At the r²SCAN level, Ba3Ag4In2 (C2/m) shows a nearest-neighbour bond length d(Ag–In) of 2.81 angstrom and a nearest-neighbour bond length d(Ba–Ag) of 3.39 angstrom.
According to r²SCAN, Ca2Ag2Sn (C2/c) has a nearest-neighbour spacing d(Ag–Ag) of 2.74 angstrom, a nearest-neighbour bond length d(Ag–Sn) of 2.87 angstrom and a nearest-neighbour bond length d(Ca–Ag) of 3.14 angstrom.
At the r²SCAN level, Y6SnS5 (C2/m) shows a nearest-neighbour bond length d(Y–S) of 2.73 angstrom and a nearest-neighbour bond length d(Y–Sn) of 2.93 angstrom.
At the r²SCAN level, Ti3RuCu2 (P4/mmm) shows a nearest-neighbour bond length d(Ti–Cu) of 2.61 angstrom and a nearest-neighbour bond length d(Ti–Ru) of 2.65 angstrom.
According to r²SCAN, Cu3Ag (I4/mmm) has a nearest-neighbour bond length d(Cu–Ag) of 2.63 angstrom and a nearest-neighbour spacing d(Cu–Cu) of 2.63 angstrom.
At the r²SCAN level, La3Ni6Zn2 (Im-3m) shows a nearest-neighbour bond length d(Ni–Zn) of 2.53 angstrom and a nearest-neighbour bond length d(La–Ni) of 2.79 angstrom.
At the r²SCAN level, PuZn3As3 (R-3) shows a nearest-neighbour bond length d(Zn–As) of 2.50 angstrom and a nearest-neighbour bond length d(Pu–As) of 2.97 angstrom.
According to r2SCAN+rVV10, HgB2C8N8 (P-3m1) has a nearest-neighbour bond length d(C–N) of 1.15 angstrom, a nearest-neighbour bond length d(B–C) of 1.58 angstrom and a nearest-neighbour bond length d(Hg–N) of 2.36 angstrom.
At the r²SCAN level, AgMgGe2O6 (C2/c) shows a nearest-neighbour bond length d(Ge–O) of 1.70 angstrom, a nearest-neighbour bond length d(Mg–O) of 1.96 angstrom and a nearest-neighbour bond length d(Ag–O) of 2.13 angstrom.
At the r²SCAN level, Pd4Bi3 (I4/mmm) shows a nearest-neighbour bond length d(Pd–Bi) of 2.86 angstrom.
At the r²SCAN level, Sc2MgNi2 (P4/mbm) shows a nearest-neighbour spacing d(Ni–Ni) of 2.62 angstrom, a nearest-neighbour bond length d(Sc–Ni) of 2.67 angstrom and a nearest-neighbour bond length d(Mg–Ni) of 2.82 angstrom.
According to r²SCAN, Ta5Mo4Co (P4/mmm) has a nearest-neighbour bond length d(Ta–Co) of 2.72 angstrom and a nearest-neighbour bond length d(Ta–Mo) of 2.75 angstrom.
According to r²SCAN, Sc4Zn (I4/mmm) has a nearest-neighbour bond length d(Sc–Zn) of 2.89 angstrom and a nearest-neighbour spacing d(Sc–Sc) of 3.28 angstrom.
At the r2SCAN+U level, Sr2CoPtO6 (P-1) shows a nearest-neighbour bond length d(Co–O) of 1.90 angstrom, a nearest-neighbour bond length d(Pt–O) of 1.98 angstrom and a nearest-neighbour bond length d(Sr–O) of 2.49 angstrom.
At the r²SCAN level, LiAcPt2Ge2 (P-3m1) shows a nearest-neighbour bond length d(Pt–Ge) of 2.52 angstrom, a nearest-neighbour bond length d(Li–Ge) of 2.82 angstrom and a nearest-neighbour bond length d(Ac–Pt) of 3.37 angstrom.
At the r²SCAN level, Sr2YbPaO6 (R-3m) shows a nearest-neighbour bond length d(Pa–O) of 2.16 angstrom, a nearest-neighbour bond length d(Yb–O) of 2.18 angstrom and a nearest-neighbour bond length d(Sr–O) of 2.69 angstrom.
At the r2SCAN+rVV10 level, Y4BTe3 (Cmmm) shows a nearest-neighbour bond length d(Y–B) of 2.61 angstrom and a nearest-neighbour bond length d(Y–Te) of 3.01 angstrom.
According to r2SCAN+rVV10, Cs5AuP2 (P63/mmc) has a nearest-neighbour bond length d(Au–P) of 2.40 angstrom, a nearest-neighbour bond length d(Cs–P) of 3.45 angstrom and a nearest-neighbour bond length d(Cs–Au) of 3.52 angstrom.
According to r²SCAN, Li3YNp2Se6 (C2/m) has a nearest-neighbour bond length d(Li–Se) of 2.83 angstrom, a nearest-neighbour bond length d(Y–Se) of 2.87 angstrom and a nearest-neighbour bond length d(Np–Se) of 2.93 angstrom.
At the r2SCAN+rVV10 level, PaCl4F (I4/m) shows a nearest-neighbour bond length d(Pa–F) of 2.26 angstrom and a nearest-neighbour bond length d(Pa–Cl) of 2.50 angstrom.
At the r²SCAN level, Ti(PO4)F (C2/c) shows a nearest-neighbour bond length d(P–O) of 1.53 angstrom, a nearest-neighbour bond length d(Ti–O) of 1.90 angstrom and a nearest-neighbour bond length d(Ti–F) of 1.95 angstrom.
According to r²SCAN, Pt2Al (Pnma) has a nearest-neighbour bond length d(Pt–Al) of 2.54 angstrom.
According to r2SCAN+rVV10, Na2UPu2Se6 (C2/m) has a nearest-neighbour bond length d(U–Se) of 2.84 angstrom, a nearest-neighbour bond length d(Pu–Se) of 2.90 angstrom and a nearest-neighbour bond length d(Na–Se) of 3.01 angstrom.
According to r²SCAN, MoNiPdPt (P4mm) has a nearest-neighbour bond length d(Mo–Ni) of 2.55 angstrom, a nearest-neighbour bond length d(Ni–Pd) of 2.63 angstrom and a nearest-neighbour spacing d(Pt–Pt) of 2.73 angstrom.
According to r²SCAN, NiSc2N2 (I4/mmm) has a nearest-neighbour bond length d(Ni–N) of 1.87 angstrom and a nearest-neighbour bond length d(Sc–N) of 2.16 angstrom.
According to r²SCAN, YCuZn (P-6m2) has a nearest-neighbour bond length d(Cu–Zn) of 2.47 angstrom and a nearest-neighbour bond length d(Y–Cu) of 3.07 angstrom.
At the r²SCAN level, Hf2TaBi (P4/mmm) shows a nearest-neighbour bond length d(Hf–Ta) of 3.00 angstrom and a nearest-neighbour bond length d(Hf–Bi) of 3.08 angstrom.
At the r²SCAN level, Na4H2O (Pbam) shows a nearest-neighbour bond length d(Na–O) of 2.24 angstrom and a nearest-neighbour bond length d(Na–H) of 2.33 angstrom.
At the r2SCAN+U level, Tl2MgNp3O12 (P-1) shows a nearest-neighbour bond length d(Np–O) of 1.84 angstrom, a nearest-neighbour bond length d(Mg–O) of 2.04 angstrom and a nearest-neighbour bond length d(Tl–O) of 2.80 angstrom.
According to r²SCAN, Hf3ZrNb8 (R3m) has a nearest-neighbour spacing d(Nb–Nb) of 2.75 angstrom, a nearest-neighbour bond length d(Hf–Nb) of 3.22 angstrom and a nearest-neighbour bond length d(Zr–Nb) of 3.24 angstrom.
At the r²SCAN level, Sc2Pd8P (Immm) shows a nearest-neighbour bond length d(Pd–P) of 2.27 angstrom and a nearest-neighbour bond length d(Sc–Pd) of 2.76 angstrom.
According to r2SCAN+rVV10, LaBiSe (P4/nmm) has a nearest-neighbour bond length d(La–Se) of 3.03 angstrom and a nearest-neighbour spacing d(Bi–Bi) of 3.08 angstrom.